DFT results

* Br3CsIn(010) slab (#2), film thickness 15.0 Å: PET-OMAD-S (machine-learned potential) specific surface energy 0.1 J/m2
* ordered Sc0.75In0.25N(100) slab (#139), film thickness 4.5 Å: GGA-PBEsol specific surface energy 1.1 J/m2